First-principles data

Compound; Space group; Case; Theory; Remark; Result
ordered Hf0.8Zr0.2Se2; P-3m1; ε_biax = -2.4% in the (0001) plane; r2SCAN+D3(BJ); -; strain component in the direction normal to (0001) 1.014 %
TaPtSe2Te2; Pm; -; r2SCAN+D3(BJ); doubtful: it includes the strain energy of another functional's geometry; E_f -0.4 eV per atom
C2 V1 W1; Pmm2; ε_biax = -1.5% in the (100) plane; DFT-r2SCAN; -; average volume per atom 10 Å³ per atom
C15 LaIr2; -; -; DFT-PBEsol; doubtful; mean density of states in a window of roughly ±0.2 eV centred on EF 0.538 states/eV per atom